First-principles data

Formula  System  Method  Remark  Isotropic ¹⁷⁷Hf hyperfine coupling a [MHz]  Axial ¹⁷⁷Hf hyperfine coupling b (A∥ = a + 2b) [MHz]
baddeleyite-type HfO2  Na-for-Hf substitution (Na_{Hf}), charge -2, spin 1/2, about C1 symmetry, nucleus: Hf with 7 O at 2.04 to 2.26 Å, 4.01 Å from the atom with the most spin  DD-PBE0 on HSE06 geometries  this charge is never the stable one; the isotropic part lacks core polarization  10.9  3.11